Crystal & Space group & Case & Functional & Remark & Result \\
\hline
methyl-terminated OSG (SiCOH) with Me/Si ≈ 0.33 (Si30C10O55H30 cell) & - & reaction Si-O + CH3OH → Si-OCH3 + H-O of one molecule with one Si-O bond, at one 1.6 Å bond picked as typical, with the attacked Si bonded to 4 O, and the leaving O to 2 Si at an angle of 147° to the bond & rev-vdW-DF2 on r2SCAN+rVV10 geometries & barely checked against measurements; the glass is a bond-switching model; probably about 0.2 eV too low, to judge by coupled cluster on molecules; leaves out any barrier to the bond's final parting & transition-state energy (relative to the free gas and the empty glass) 1.54 eV; activation barrier (from the molecule's lowest state beside the bond) 1.82 eV \\
gas-phase dissociation Ru(CO)2(tBu-dad) → Ru(CO)(tBu-dad) + CO & - & tBu-dad: 1,4-di-tert-butyl-1,4-diazabutadiene & B2GP-PLYP-D3(BJ)//ωB97X-D3(BJ) & not checked against measurements; a ground state's spin is unsure & bond dissociation energy at 0 K 1.65 eV \\
CH3C(CH2)NH2 adsorbed on Al-terminated NiAl(100) & - & - & r2SCAN+rVV10//rev-vdW-DF2 & the same calculation in rev-vdW-DF2 missed its lab check on binding energies & harmonic free energy of adsorption at 10 Pa (200 °C) -1.35 eV; harmonic free energy of adsorption at 10 Pa (300 °C) -1.06 eV; harmonic free energy of adsorption at 10 Pa (400 °C) -0.76 eV \\
Si0.5Ge0.5(100)-(2×1):H (one H per dimer atom) & - & etch step (*Ge)GeH3 → *GeH + GeH2(g) (GeH2 leaving; once the site has reacted with 2 H2), 1.22 nm² cell & HSE06-D3(BJ)//r2SCAN+rVV10 & r2SCAN+rVV10 missed its lab check on desorption; may include the relief of strain in an etched pit; one random arrangement of the alloy & reaction energy (to the separated products) 2.28 eV \\
reaction of the F⁻ anion with Si(OH)3–OSi(OH)2F (model compound for SiO2) that cleaves the Si–O linkage in water & - & 3 further explicit waters, etchant at 1 mol/L, associative path & ωB97M-V/SMD//B3LYP-D4 & this method missed its lab check & Gibbs energy of the reactant complex relative to the separated reactants (25 °C) -5.6 kJ/mol; Gibbs energy of the first transition state relative to the separated reactants (Si-F forms, 25 °C) 30.1 kJ/mol; Gibbs energy of the intermediate relative to the separated reactants (adduct, 25 °C) 6.0 kJ/mol; Gibbs energy of the second transition state relative to the separated reactants (Si-O breaks, 25 °C) 40.7 kJ/mol; Gibbs energy of the product complex relative to the separated reactants (25 °C) 21.3 kJ/mol \\
O-for-C substitution in the near-interface region of SiO2 on polar-oriented 4H-SiC & - & 3.6 Å into the 4H-SiC from interface 2, the C face, (000-1), of 4H-SiC against SiO2, at a site bonded to 4 Si & HISS & one site in one model; the same calculation in HSE06 missed its lab check & transition level above valence band of 4H-SiC (+2/0) 1.77 eV \\
transition state for the gas-phase ligand-exchange reaction GeH(CH3)3 + Al(CH3)3 → Ge(CH3)4 + AlH(CH3)2 & - & singlet path & ωB97X-D3(BJ) & - & Al-H distance (forming bond) 1.66 Å; Al-H Mayer bond order (forming bond) 0.50 \\
OH-terminated α-cristobalite SiO2(101) bearing 4.9 single Si–OH groups per square nanometer & - & B atom (in BBr2; bonded to 2 Br, and to O of the surface) of the adsorbed product of the step O-H* + BBr3 → O-BBr2* + HBr, coverage 0.61 per nm² & HSE06 ΔSCF on r2SCAN+rVV10 geometries & its lab check passed, but had no case like this; the product may have lower forms & core-level B 1s binding energy (from the vacuum level of the adsorbate-free surface, calibrated to one measured line) 198.83 eV \\
aluminum silicate model compound Si(OH)3-OAl(OH)2(H2O) undergoing Si–O cleavage by HF in aqueous medium & - & 3 further explicit waters, etchant at 1 mol/L, associative path & B3LYP-D4/C-PCM & this method missed its lab check; the metal has fewer neighbors than in many solids, so may react far more easily than its film; the metal may hold too few waters; forms with a further bridge, which can be much lower, were left out & Gibbs energy rise at 25 °C (between the two points that set ωB97M-V's barrier) 64.3 kJ/mol \\
Nb4N3 & I4/mmm & interstitial Li & DFT-r2SCAN & not checked against measurements & solution energy (against bulk Li) 3.49 eV \\
clean InN(000-1) surface with indium adatoms in a (2×2) arrangement & - & reaction Ga(CH3)3(g) → Ga(CH3)2* + CH3* (dissociative adsorption; Ga(CH3)2 goes to the N rest atom and CH3 to the In adatom) at an adatom and the nearest rest atom (bare In and bare N), 1.30 nm² cell & rev-vdW-DF2//r2SCAN+rVV10 & not checked against measurements & adsorption energy before reaction (negative if bound) -1.82 eV; reaction energy (from the separated reactants to the product) -2.84 eV \\
clean Si-Co-Si trilayer-terminated CoSi2(111) & - & surface Si atom (bonded to 3 Co and 2 Si, and to Cl of the adsorbate; level with the adsorbate-free surface's top heavy atom; one of 2 alike) beside intact adsorbed GaCl3, coverage 0.91 per nm² & r2SCAN+rVV10 & partly dissociated, with a bond stretched by over 18%; at best metastable, as a reacted form is lower & shortest bond length Si-Co 2.25 Å; longest bond length Si-Co 2.29 Å; shortest bond length Si-Si 2.56 Å; longest bond length Si-Si 2.57 Å; bond length Si-Cl (to the adsorbate) 2.23 Å \\
aqueous conversion of [Mo(C2H4O7P2)(H2O)4]⁻ (octahedral, quartet, ligand bound by 2 phosphoryl O, protonated at alcohol O) to [Mo(C2H5O7P2)(OH)(H2O)3]⁻ (octahedral, quartet, ligand bound by 2 phosphoryl O, protonated at alcohol O and phosphoryl O) & - & balanced by liquid water; ligand, in any protonation state: 1-hydroxyethane-1,1-diphosphonate & ωB97M-V/SMD//B3LYP-D4 with 12 explicit outer waters and a learned potential's vibrations & not checked against measurements; unsure by about 10 kJ/mol & standard Gibbs energy change at 25 °C 15.0 kJ/mol \\
gaseous ZnH(SH) & - & name: hydrido(sulfanyl)zinc & binary-encounter-Bethe (BEB) theory on G0W0 levels//ωB97X-D3(BJ) & this method missed its lab check & peak total electron-impact ionization cross section 7.74 Å² \\
wurtzite AlN & P6_3mc & potassium substitutional on aluminum, net spin 1 μB at charge +1 and 0 μB at charge 0 & HISS & the spin is unsure; may be a broken-symmetry spin state; this method missed its lab check & transition level above valence band (+1/0) 1.66 eV; transition level below conduction band (+1/0) 4.96 eV \\
gaseous Sn(NEtMe) & - & name: (ethylmethylamido)tin & binary-encounter-Bethe (BEB) theory on G0W0 levels//ωB97X-D3(BJ) & not checked against measurements & electron-impact ionization rate coefficient (Maxwellian electrons, kT = 2 eV) 1.7e-15 m³/s; electron-impact ionization rate coefficient (Maxwellian electrons, kT = 3 eV) 8.2e-15 m³/s; electron-impact ionization rate coefficient (Maxwellian electrons, kT = 5 eV) 3.6e-14 m³/s; electron-impact ionization rate coefficient (Maxwellian electrons, kT = 10 eV) 1.4e-13 m³/s \\
amorphous phase of In-Ga-Zn-O with 1:4:1 cation stoichiometry & - & O atom (bonded to 2 Ga and 1 Zn; 3.91 Å from the defect) at interstitial H (charge +1; as a hydroxyl; nearest metals Ga at 2.4 Å, Ga at 2.4 Å, Ga at 2.7 Å, In at 3.1 Å and Ga at 3.1 Å) & DFT-r2SCAN & not checked against measurements; a learned potential made the glass; without the cell's charged background, about 0.2 eV higher per unit of positive charge; with the core hole its sign may differ & initial-state O 1s binding-energy shift (relative to its element's mean in the defect-free film) -0.33 eV; initial-state O 1s binding-energy shift (relative to the same atom without the defect) 0.18 eV \\
cubic GaAs & - & boron substitutional on gallium complexed with a hydrogen interstitial, charge 0, spin 1/2, about C3v symmetry, nucleus: As with 4 Ga at 2.44 to 2.46 Å, 3.74 Å from the atom with the most spin, mean of 3 alike & r2SCAN on HSE06 geometries & - & quadrupole coupling eQVzz/h of ⁷⁵As -4.39 MHz; net spin on the atom (in its Voronoi cell) 0.027 electrons \\
CH3 adsorbed on the O-precovered (12.1 nm⁻²), Si-terminated (112) surface of tetragonal MoSi2 & - & 1.24 nm² cell & r2SCAN+rVV10//rev-vdW-DF2 & the same calculation in rev-vdW-DF2 missed its lab check on clean surfaces; the surface itself rearranges; the layer rearranges into a higher form than its reference, and a lower one may exist; the layer has a lower arrangement that the search missed; may include a further rebuilding of the surface & adsorption energy (negative if bound) -3.28 eV; change in adsorption energy from the clean surface (positive if weaker) -0.48 eV \\
7.5 Br/nm² adsorbed on the initially bare 4H-SiC (11-20) surface & - & reaction HBr(g) → Br(surface) + 1/2 H2(g), 1.07 nm² cell & rev-vdW-DF2//r2SCAN+rVV10 & r2SCAN+rVV10 missed its lab check on metals & mean reaction energy (from zero up to this coverage) -1.15 eV \\
hydroxylated monoclinic ZrO2(-111), with 2.3 terminal OH, 2.3 bridging OH and 2.3 H2O per nm² & - & reaction O-H* + SiH(NMe2)3 → O-SiH(NMe2)2* + HNMe2 (first ligand exchange), 1.33 nm² cell & HSE06-D3(BJ)//r2SCAN+rVV10 & r2SCAN+rVV10 missed its lab check on barriers & activation barrier (from the adsorbed state) 0.52 eV; transition-state energy (relative to the separated reactants) -0.49 eV; reverse barrier (from the adsorbed products) 1.33 eV; overall barrier (largest rise from any state to a later one, desorption included) 0.57 eV \\
gaseous C2H5F & - & name: fluoroethane & G0W0@ωB97X-D3(BJ)//ωB97X-D3(BJ) & not checked against measurements & binding energy of occupied level 8 (counted from the highest, with levels of like energy grouped) 21.4 eV; binding energy of occupied level 9 (counted from the highest, with levels of like energy grouped) 25.0 eV; binding energy of occupied level 10 (counted from the highest, with levels of like energy grouped) 37.2 eV \\
cubic BAs & F-43m & under a constant hydrostatic pressure of 4 GPa, in tension along [100], other stresses relaxed, stress and strain counted from the hydrostatic state & DFT-PBEsol & not checked against measurements & ideal tensile strength (first peak of the true stress) 55.6 GPa; engineering tensile strain at the peak stress 30 % \\
amorphous In-Ga oxide (In:Ga = 3:1) & - & O atom (bonded to 4 In at 2.08 to 2.52 Å), defect-free, quenched sample 7 & LAK on r2SCAN geometries & such values missed their lab check; a learned potential made the glass & quadrupole coupling C_Q of ¹⁷O 3.19 MHz \\